Calculated properties

Task: estimate the HSE06, with a core hole result for La3Y9Sc7Ga12SbO48 (R3) (element: O).
Answer: difference between the highest and lowest site-resolved oxygen 1s binding energies in HSE06 0.54 eV

Q: What does r²SCAN give for Zr2GeO6 (Pbcn, orthorhombic)?
A: The minimum directional electron effective mass is 0.97 mₑ, the maximum directional electron effective mass is 2.40 mₑ, the CB to CB+1 separation ΔE at the CBM k-point is 0.14 eV, the minimum CB to CB+1 separation ΔE_min around the CBM is 0.00 eV, the absolute CBM offset between spin channels is 0.00 eV and the effective hole mass m_h* along the direction of smallest mass is 0.93 mₑ.

Task: estimate the r²SCAN result for a TiV2C3(1 3 1) slab (C2/m, monoclinic).
Answer: workfunction 4.0 eV

Q: What does HSEsol give for Cd4Se3S (Pmn21, orthorhombic)?
A: The net spin moment is 0.0 μB per atom.